First-principles data

optPBE-vdW predicts that IrHf2Si2 (space group P4/mbm, tetragonal) has a calculated band gap of 0.00 eV. PBEsol gives PtCo (space group P4/nmm, tetragonal) a magnetic moment of 1.05 μB/atom. In experiments on PtCo (CuAu type, P4/mmm), the saturation moment per atom is 1 μB (0 K, ordered state). BEEF-vdW gives the (0 1 0) surface plane of ZnPtSr2 (space group P21/m, monoclinic) (8.8 Å slab) a density of states within about 0.2 eV of the Fermi level of 0.466 states/eV per atom. r2SCAN predicts that Nb2MgCa3N6 (space group P1, triclinic) has a bulk modulus of 97 GPa. r2SCAN+rVV10 predicts that a two-dimensional (2D) nanosheet of MnCaCl6 (space group C2, monoclinic) (2-layer stack) has a magnetic moment of 0.38 μB/atom. rev-vdW-DF2 gives a neutral indium-site vacancy (8-fold site) in In3RhMg2 (space group Pmma, orthorhombic) (24-atom host supercell) a density of states within about 0.4 eV of the Fermi level of 0.431 states/eV per atom. r2SCAN predicts that a neutral tin-site vacancy (site 2 of 2) in ordered Mg0.5Hg0.5SnTe2 (space group P2/m, monoclinic) (32 atoms per supercell, pure elements as reference) has a formation energy of 0.16 eV. r2SCAN gives neutral silver on the palladium site (next to 2 Ag and 10 Pd) in AgPd3 (space group Cmmm, orthorhombic) (32-atom host supercell) a mean outward shift of the defect site's first shell of neighbours of 0.014 Å and a largest shift of a host atom of 0.020 Å. r2SCAN predicts that a hafnium-on-zinc substitution in chalcopyrite SnZnAs2 (space group I-42d, tetragonal) (1/8 substitution) has a lattice constant a of 5.921 Å, a lattice constant c of 11.84 Å, a mean distance from the doped site to its 4 nearest neighbours of 2.573 Å and a change in volume per atom of 2.551 %. PBEsol gives ordered Hf0.5Ti0.5VO4 (space group Cmmm, orthorhombic) a magnetic moment of 0.17 μB/atom. mBEEF predicts that TaZrHfSe6 (space group P3m1, trigonal) has a density of states within about 0.4 eV of the Fermi level of 0.265 states/eV per atom. PBEsol predicts that the (1 1 0) surface plane of Al2NiRu2 (space group I4mm, tetragonal) (6.2 Å slab) has a density of states within about 0.2 eV of the Fermi level of 1.148 states/eV per atom. HSE06 gives the (11-20) surface plane of TmCsS2 (space group R-3m, rhombohedral) (4.0 Å slab) a largest spin moment on one atom of 1.959 μB. BLYP predicts that a niobium-on-tungsten substitution (7-fold site) in W2MoO8 (space group Amm2, orthorhombic) (1/6 substitution) has a density of states within about 0.4 eV of the Fermi level of 0.246 states/eV per atom. r2SCAN predicts that a vanadium-on-molybdenum substitution in beta-Mo2HfO8 (1/8 substitution) has a net spin moment of the cell of 1 μB and a largest spin moment on one atom of 0.709 μB. PBEsol gives the (1 1 0) surface plane of V2CuO6 (space group P-1, triclinic) (9.6 Å slab) a surface energy of 0.72 J/m2. SCAN+rVV10 predicts that BiScSr2O6 (space group R-3, rhombohedral) (remark: doubtful: it includes the strain energy of another functional's geometry) has a formation energy of -2.73 eV/atom. HSE12s predicts that SnHfSr2Ba2S8 (space group Pm, monoclinic) has a calculated band gap of 3.47 eV. SevenNet-l3i5 (machine-learned potential) predicts that ordered Ba0.5Ca0.5PtGa (space group P-3m1, trigonal) (remark: without LO-TO splitting) has a highest zone-center phonon of 177 cm-1. PBEsol gives an arsenic-on-nitrogen substitution (next to 1 Ge, 1 Hf and 2 Si) in HfGe3Si2N8 (space group C2/m, monoclinic) (1/16 substitution) a substitution energy of 3.53 eV. r2SCAN predicts that the (1 0 1) surface plane of TlSe-type TlS (5.1 Å slab) has an ionization potential of 5.13 eV. r2SCAN predicts that CoRuSc2 (space group Fm-3m, cubic) has a volume of 15.6 Å³/atom. r2SCAN gives a neutral La vacancy in a sheet of LaHI2 (64-atom cell) a net spin moment of the cell of 3 μB and a largest spin moment on one atom of 0.618 μB. TM predicts that a strontium-on-calcium substitution in InCu4Ca (space group F-43m, cubic) (1/4 substitution) (remark: doubtful: it includes the strain energy of another functional's geometry) has a substitution energy of 0.67 eV. SevenNet-0 (machine-learned potential) predicts that Ni2PtFe3 (space group P4/mmm, tetragonal) has a volume of 12.2 Å³/atom. r2SCAN gives a zinc-on-copper substitution (next to 8 Cu) in beta1-AlCu3 (space group Fm-3m, cubic) (Zn doping level: 4.17%) a density of states within about 0.4 eV of the Fermi level of 0.263 states/eV per atom. r2SCAN predicts that a tellurium-on-bromine substitution in TlLi2SbBr6 (space group R-3, rhombohedral) (1/18 substitution) has a lattice constant a of 6.988 Å, a lattice constant c of 23.83 Å, a mean distance from the doped site to its 3 nearest neighbours of 3.118 Å and a change in volume per atom of 0.678 %. r2SCAN predicts that a neutral platinum-site vacancy (next to 4 Cr and 8 Pt) in GaPt6Cr (space group P4/mmm, tetragonal) (32 atoms per supercell, pure elements as reference) has a formation energy of 1.65 eV. HSE06 gives a neutral native gallium interstitial in Ga4NP2As (space group P3m1, trigonal) (32 atoms per supercell, pure elements as reference) (remark: doubtful: it includes the strain energy of another functional's geometry) a formation energy of 1.04 eV. LDA gives the (11-20) surface plane of LuLiSTe (space group P3m1, trigonal) (12.2 Å slab) a calculated smallest direct gap of 1.969 eV. HSE06 predicts that the (11-20) surface plane of In2CaGe2 (space group P-3m1, trigonal) (6.6 Å slab) (remark: doubtful: it includes the strain energy of another functional's geometry) has a surface energy of 0.71 J/m2. MS1 gives the (0001) surface plane of AgPt8 (space group P-31m, trigonal) (13.6 Å slab) (remark: doubtful: it includes the strain energy of another functional's geometry) a surface energy of 1.70 J/m2.